Calculated properties

Formula	Symmetry	Case	Theory	Result
MoPNSe3	C2/m	-	r2SCAN+rVV10	calculated density 5.31 g/cm^3; energy above the convex hull of competing phases 64 meV atom⁻¹; cohesive energy E$_{c}$ 4.19 eV/atom
Hf1 N3 Sn1 Y1	No. 156	-	r2SCAN+rVV10	calculated density 7.56 g/cm^3; energy above the convex hull of competing phases 116 meV atom⁻¹; cohesive energy E$_{c}$ 6.15 eV/atom
As1 Ga1 Ge2	No. 122	-	r2SCAN+rVV10	calculated density 5.25 g/cm^3; energy above the convex hull of competing phases 171 meV atom⁻¹; cohesive energy E$_{c}$ 3.60 eV/atom
Ni3 P3 V1	No. 59	-	r2SCAN+rVV10	calculated density 6.27 g/cm^3; energy above the convex hull of competing phases 103 meV atom⁻¹; cohesive energy E$_{c}$ 4.88 eV/atom; D(E$_{F}$) 0.39 per eV per atom
Na1 P4 Ru3	No. 187	no spin	r2SCAN+rVV10	calculated density 6.16 g/cm^3; cohesive energy E$_{c}$ 4.68 eV/atom; D(E$_{F}$) 0.459 per eV per atom
In2 Sn1 Ti1	No. 51	-	r2SCAN	calculated density 7.20 g/cm^3; energy above the convex hull of competing phases 36 meV atom⁻¹; cohesive energy E$_{c}$ 3.36 eV/atom; D(E$_{F}$) 0.44 per eV per atom
Zr2CO2	P21/m	-	r2SCAN+rVV10	calculated density 6.17 g/cm^3; energy above the convex hull of competing phases 49 meV atom⁻¹; cohesive energy E$_{c}$ 7.72 eV/atom; D(E$_{F}$) 0.05 per eV per atom
Pt3C	Pnma	-	r2SCAN	calculated density 17.76 g/cm^3; energy above the convex hull of competing phases 332 meV atom⁻¹; cohesive energy E$_{c}$ 5.83 eV/atom; D(E$_{F}$) 0.32 per eV per atom
B1 N3 Zn3	No. 217	-	r2SCAN	calculated density 5.14 g/cm^3; energy above the convex hull of competing phases 228 meV atom⁻¹; cohesive energy E$_{c}$ 3.76 eV/atom; D(E$_{F}$) 0.17 per eV per atom
Ge3 N6 W1	No. 156	-	r2SCAN	calculated density 6.83 g/cm^3; energy above the convex hull of competing phases -3 meV atom⁻¹; cohesive energy E$_{c}$ 5.09 eV/atom
Co1 La2 N3	No. 71	-	r2SCAN	calculated density 7.10 g/cm^3; energy above the convex hull of competing phases -30 meV atom⁻¹; cohesive energy E$_{c}$ 5.56 eV/atom; D(E$_{F}$) 0.25 per eV per atom
O5 Ru2	No. 62	-	r2SCAN	calculated density 6.28 g/cm^3; energy above the convex hull of competing phases 8 meV atom⁻¹; cohesive energy E$_{c}$ 4.85 eV/atom; D(E$_{F}$) 0.07 per eV per atom
LaPdCu2	Cmcm	-	r2SCAN+rVV10	calculated density 8.15 g/cm^3; energy above the convex hull of competing phases 70 meV atom⁻¹; cohesive energy E$_{c}$ 4.60 eV/atom; D(E$_{F}$) 0.56 per eV per atom
C1 Ca1 Co1	No. 131	-	r2SCAN	calculated density 3.85 g/cm^3; energy above the convex hull of competing phases 278 meV atom⁻¹; D(E$_{F}$) 0.23 per eV per atom
Bi1 Cu1 Ni2 O4	No. 64	no spin	r2SCAN+rVV10	calculated density 7.98 g/cm^3; cohesive energy E$_{c}$ 4.48 eV/atom
Ag2GaBO4	P21/c	-	r2SCAN	calculated density 6.63 g/cm^3; energy above the convex hull of competing phases 68 meV atom⁻¹; cohesive energy E$_{c}$ 4.75 eV/atom